With r2SCAN+rVV10, we obtain for a surface Zn atom (bonded to 3 O, and to N of the adsorbate; 1.2 Å below the adsorbate-free surface's top heavy atom) beside the adsorbed product of the step O-H* + SnMe(NMe2)3 → O-SnMe(NMe2)2* + HNMe2 on hydroxylated wurtzite ZnO(0001) (5.6 bridging OH/nm²) (surface coverage 0.92 nm⁻²) (remark: the slab has an unscreened polarization field; the product may have lower forms) a shortest bond length Zn-O of 1.98 Å, a longest bond length Zn-O of 2.05 Å and a bond length Zn-N (to the adsorbate) of 2.04 Å.

Calculations on interstitial O near the interfaces of HfO₂ on an interfacial SiO₂ layer on Si(110) (3.3 Å into the Si from interface 1, the upper (110) face of Si against SiO2, bonded to 2 Si at charge 0, Fermi level at the VBM of Si, against O2 molecules) with HSE06 (remark: one site in one model; not checked against measurements) yield a formation energy (charge 0) of -2.82 eV.